Crystal; Space group; Method; Resistivity times mean free path, ρλ (mean over directions) [10⁻¹⁶ Ω m²]; Resistivity times mean free path, ρλ (in the basal plane) [10⁻¹⁶ Ω m²]; Resistivity times mean free path, ρλ (along c) [10⁻¹⁶ Ω m²]; Poisson's ratio (Hill average); Longitudinal speed of sound in a polycrystal [km/s]; Transverse speed of sound in a polycrystal [km/s]
AlIr₂Ta; P4/mmm; DFT (PBEsol); 8.978; 8.658; 9.695; 0.276; 5.231; 2.908
Al₂TaTi; P4/mmm; DFT (PBEsol); 9.825; 9.687; 10.12; 0.280; 5.732; 3.170
WVN2; P-6m2; DFT (PBEsol); 8.056; 8.614; 7.133; 0.233; 7.714; 4.549
TaTiN; P3m1; DFT (PBEsol); 22.64; 25.15; 18.88; 0.275; 6.286; 3.502